DFT results

1. NbB2 [P6/mmm], Cl trapped at a vacancy of Nb, Cl next to 10 B and 2 Nb: RPBE on rescaled r2SCAN geometries (remark: not checked against measurements; the real crystal is probably full of vacancies, unlike this ideal one; the small cell strains the interstitial, raising its energy) binding energy E_b between the vacancy and the Cl interstitial (zero-point vibrations omitted, positive if binding is favourable) 4.99 eV, zero-point-corrected vacancy binding energy E_bind of interstitial Cl (ZPE from r2SCAN, positive when binding is favorable) 5.02 eV
2. reactant complex of the gas-phase insertion MoH2(EtCp)2 + SiF2 → MoH(SiHF2)(EtCp)2, calculated as a singlet: ωB97X-D3(BJ) d(Mo–H) for the bond broken by the reaction 1.70 Å, Mayer bond order (MBO) of the Mo–H bond cleaved during the reaction 0.67, molybdenum–silicon distance for the bond that the reaction forms 3.11 Å, molybdenum-silicon bond order from Mayer analysis for the bond that the reaction forms 0.44, silicon–hydrogen distance for the bond that the reaction forms 1.94 Å, silicon-hydrogen bond order from Mayer analysis for the bond that the reaction forms 0.21
3. regular Si-Si bond with added 2 F near the interface of SiO2 on Si0.75Ge0.25(001) strained to Si, z = 1.5 Å into Si0.75Ge0.25, with z = 0 at interface 1: HISS (remark: one site in one model; includes a wider rearrangement of the stack; its depth differs with its charge; not checked against measurements) ΔE_rxn for passivation at E_F = (E_C + E_V)/2 of Si0.75Ge0.25 (molecular F2 reservoir, negative = exothermic) -7.81 eV, passivation reaction energy (negative if exothermic) from 2 HF, releasing H2 (Fermi level at mid-gap of Si0.75Ge0.25) -1.73 eV
4. zinc-blende ZnS [F-43m, #216], substitutional vanadium on the Zn site, N↑ − N↓ equivalent to 2 μB at q = +1 and 3 μB at q = 0: DFT (r2SCAN) mass-weighted atomic displacement between the relaxed +1 and 0 charge states 2.44 amu^½ Å, maximum atomic displacement between charge states +1 and 0 0.23 Å
5. zinc-blende boron nitride, S_{N}–Va_{B} complex, charge -1, spin 1/2, about C3v symmetry, nucleus: N with 4 B at 1.55 to 1.60 Å, 4.81 Å from the atom with the most spin, mean of 3 alike: hybrid DFT (HSE06) isotropic part of the nitrogen-14 hyperfine tensor 3.40 MHz, ¹⁴N anisotropic hyperfine constant b (A∥ = a + 2b) 0.80 MHz, ¹⁴N quadrupole coupling constant e²qQ/h -0.25 MHz, η_Q 0.03, local spin population from Voronoi analysis 0.013 electrons, spin-up minus spin-down s occupation in the atom's PAW sphere 0.001 electrons
6. Ga2O3 (amorphous), O atom (neighbours Ga at 1.79 Å (which has 4 O), Ga at 1.84 Å (4 O)), quenched structure 6, no defects, broadening of 1 eV, energy axis shifted so the ZnO peak matches experiment: r2SCAN with a full core hole (remark: not checked against measurements; a learned potential made the glass) maximum cross section σ_max of the sole O K-edge absorption peak 1.00 Mb
7. rock-salt lead(II) selenide [Fm-3m, #225], H_{i}, dopant-favourable growth limit, μ_H − μ_H(elemental) = -0.71 eV: r2SCAN+rVV10 with HSE06 band edges (remark: not checked against measurements) E_f(q = +1, E_F = E_VBM) 1.36 eV, E_f(q = -1, E_F = E_VBM) 2.59 eV, midgap formation energy 1.72 eV
8. baddeleyite-type hafnium dioxide, W_{i}, N↑ − N↓ equivalent to 1 μB at q = +5 and 0 μB at q = +4: DFT (r2SCAN) (remark: the spin is unsure; an unsure charge correction; this method missed its lab check) (+4/+5) thermodynamic transition level above the valence band edge 1.23 eV, (+4/+5) thermodynamic transition level below the conduction band edge 3.36 eV
9. product complex (PC) for the ligand exchange Sn(CH3)4(g) + AlCl3(g) → Sn(CH3)3Cl(g) + Al(CH3)Cl2(g), calculated as a singlet: ωB97X-D3(BJ) aluminum–carbon distance for the bond that the reaction forms 1.94 Å, aluminum-carbon bond order from Mayer analysis for the bond that the reaction forms 1.11
10. the reaction SiH3N(CH3)2* → N(CH3)2* + SiH3* on Si-terminated CoSi2(111) precovered with 3.4 acac per nm², 1.49 nm² cell, acac: acetylacetonate: rev-vdW-DF2 (remark: this method missed its lab check on clean surfaces' barriers; the layer has a lower arrangement that the search missed; the surface itself rearranges; counts from the reactant's rearranged layer; the top may be too high, as its layer is in a higher form than the reactant's) transition-state energy relative to the gas-phase reactant 1.28 eV
11. the first intermediate in the aqueous cleavage of the Si-Si bond of SiF2-Si on an edge of a ten-atom cage cut from silicon and capped with H, as on a (100) face (a cluster model of silicon) by water (helped by NH3), 3 further explicit waters, etchant at 1 mol/L, associative path; at this point: adduct: ωB97M-V/SMD//B3LYP-D4 Wiberg bond order between the central Si and the leaving Si 0.91, partial charge on the central Si from IAO population analysis 1.18 e, intrinsic atomic orbital (IAO) charge of the departing silicon -0.02 e, Wiberg index of the Si–O bond just formed 0.44
12. TiN(001)/m-HfO2(010)/TiN(001) stack with 3.7 extra O atoms per nm², O atom (bonded to 3 Hf at 2.01 to 2.16 Å; 2.7 Å from the defect's centre; 4.1 Å into the monoclinic HfO2(010) from the electrode's outer plane) at H on O's site (2.0 Å into the monoclinic HfO2(010) from the electrode's outer plane) in a stack: PBEsol ΔSCF on r2SCAN geometries (remark: atoms' shifts narrowly missed their lab check; one small model of the interface; the shift's zero is unsure by a few tenths of an eV) O 1s core-level shift relative to the mean binding energy 3 to 5.5 Å from the metal in defect-free monoclinic HfO2(010) -0.11 eV, initial-state O 1s binding-energy shift with respect to the mean peak position 3–5.5 Å from the metal in monoclinic HfO2(010) without the defect -0.08 eV, final-state contribution to the O 1s core-level shift relative to the average line 3 to 5.5 Å from the metal in defect-free monoclinic HfO2(010) -0.03 eV
13. initially bare Mo(211), after adsorbing 4.1 Br per nm², reaction 1/2 Br2(g) → Br(surface), 0.97 nm² cell: r2SCAN+rVV10 (remark: this method missed its lab check; r2SCAN+rVV10's magnetism here may be an artefact) average ΔE of reaction over the coverage range from zero to the present coverage -3.34 eV, coverage-averaged reaction energy, 2.1 nm⁻² → this coverage -3.37 eV
14. InN (P63mc) with Sn on 1.39% of the In sites (4.5×10²⁰ cm⁻³), periodic array of neutral dopants, at the undoped r2SCAN lattice, no spin-orbit coupling: DFT (r2SCAN) (remark: the same calculation in HSE06 missed its lab check) optical gap widening in a charged cell of the undoped host with as many extra electrons and a uniform positive background 1.351 eV, m*_e,opt of the undoped host at matched carrier density with jellium compensation 0.334 m_0, unscreened plasma frequency of the undoped host with the same number of electrons in a jellium background 1.36 eV
15. gallium vacancy in the vicinity of the interface between a pseudomorphic Al0.5Ga0.5N layer and GaN(0001), 4.2 Å into GaN from interface 2, N-polarity (000-1) face of GaN touching Al0.5Ga0.5N, 4 bonds to N: hybrid DFT (HSE06) (remark: one site in one model; the defect moves or rebonds away from this site) net spin magnetic moment in charge state +4 1 μB, shortest N-N distance across the vacancy in charge state +4 1.43 Å, peak single-atom spin from Hirshfeld population analysis, on N, in the +4 charge state 0.42 μB
16. interstitial Si in the Rh(110) subsurface, Si: 1.6 at./nm², strongest-binding site 2.15–4.3 Å deep: rev-vdW-DF2 (remark: this method missed its lab check on pure metals; metastable, as a structure with a displaced host atom lies over 1 eV lower) absorption energy (Si taken from solid Si, negative if exothermic) 1.92 eV, ΔE vs. Si(ads) 3.88 eV